Calculated properties

Task: estimate the PBEsol on r2SCAN geometries result for W dissolved in cubic RhAl (rhodium aluminide) (Pm-3m) (chemical-potential range limited by precipitation of the pure elements or by vacancies forming spontaneously, without other compounds as competing phases) (remark: the same calculation in r2SCAN missed its lab check).
Answer: Q (V_Rh mechanism, equilibrium, Rh-rich, from the most stable site) 7.09 eV, activation energy for Al-vacancy-mediated diffusion at equilibrium under Rh-rich conditions, referenced to the most stable site 3.31 eV, activation energy for Rh-vacancy-mediated diffusion at equilibrium under Al-rich conditions, referenced to the most stable site 3.71 eV and Q (V_Al mechanism, equilibrium, Al-rich, from the most stable site) 7.67 eV